First-principles data

| Compound | Symmetry | Case | Method | Remark | Result |
|---|---|---|---|---|---|
| In2NiPdPt2Y2 | P3m1 | 1/1 superlattice | TPSS | doubtful: it includes the strain energy of another functional's geometry | formation energy from the elements -0.77 eV atom⁻¹ |
| ordered Sn0.25Si0.75 | I-42d | - | LMBJ | - | hole effective mass mh* harmonically averaged over directions 0.269 m₀ |
| Al3HfZr | Cc | 2/2 superlattice | PBEsol | - | formation energy from the elements -0.48 eV atom⁻¹ |
| Bi2InSn2Tl | Pm | 1/1 superlattice | WC | doubtful | electronic density of states near the Fermi level (within about 0.4 eV) 0.477 states/eV per atom |